Computed values

Task: estimate the HSE result for a (110) slab of Zr5NO2 (~10 Å thick, indexed on the ordered crystal's axes, outermost O replaced by S).
Answer: density of states within about 0.2 eV of the Fermi level 0.476 states/eV per atom

Task: estimate the TM result for Zr3S2Se4 in C2/m (remark: doubtful: it includes the strain energy of another functional's geometry).
Answer: energy of formation -1.48 eV/atom

Q: What does GGA-PBEsol give for a Sb_Sn center in Sn3Zr5P in P6_3/mcm (on 1 of 12 sublattice sites)?
A: The density of states within about 0.4 eV of the Fermi level is 0.485 states/eV per atom.

Task: estimate the r2SCAN+D3(BJ) result for a Sb_In center (site 1 of 2) in monoclinic indium vanadate in C2/m (on 1 of 4 sublattice sites).
Answer: substitution energy 1.82 eV